Calculated properties

| crystal | functional | remark | result |
|---|---|---|---|
| a-ZrO2–Sb3Cd interface | r2SCAN | a learned potential made the glass | vacuum WF of the gate electrode with the dielectric removed 4.255 eV; ideal work of separation with unrelaxed surfaces 0.467 J/m2 |
| hexagonal InGaO3(0001) grown on cubic BAs(111)B | r²SCAN+rVV10 | - | interface separation energy 2.54 J/m2; shortest interatomic distance across the interface 1.34 angstrom; interfacial dipole shift -1.30 eV |